PBEsol on HSE06 geometries gives interstitial Ag in wurtzite GaN in P63mc (charge +2, spin 1/2, about Cs symmetry, nucleus: Ga with 4 N at 1.85 to 2.11 Å, 1 Ag at 2.35 Å and 3 Ga at 2.58 to 2.67 Å, part of the defect, 3.54 Å from the atom with the most spin) (remark: the isotropic part lacks core polarization) an isotropic ⁶⁹Ga hyperfine coupling a of 26.1 MHz and an axial ⁶⁹Ga hyperfine coupling b (A∥ = a + 2b) of 0.56 MHz.
PBEsol on HSE06 geometries predicts that N on the As site paired with Si on the Ga site in ZB GaAs (charge 0, spin 1/2, about Cs symmetry, nucleus: Ga with 4 As at 2.44 to 2.51 Å, 4.3 Å from the atom with the most spin, mean of 2 alike) (remark: this charge is never the stable one; probably depends on the cell's size; rough, as it's sensitive to the k-mesh; the isotropic part lacks core polarization) has an isotropic ⁶⁹Ga hyperfine coupling a of 197 MHz and an axial ⁶⁹Ga hyperfine coupling b (A∥ = a + 2b) of 3.73 MHz.
PBEsol on HSE06 geometries gives C on O's site next to Zn on Ga's site in β-Ga2O3 in C2/m (charge 0, spin 1/2, on the Ga site with 4 O at a mean 1.84 Å and the O site with 3 Ga at a mean 1.87 Å, about C1 symmetry, nucleus: Ga with 4 O at 1.92 to 2.18 Å and 1 C at 2.00 Å, 2.0 Å from the atom with the most spin) (remark: the isotropic part lacks core polarization) an isotropic ⁶⁹Ga hyperfine coupling a of -60.9 MHz and an axial ⁶⁹Ga hyperfine coupling b (A∥ = a + 2b) of 4.48 MHz.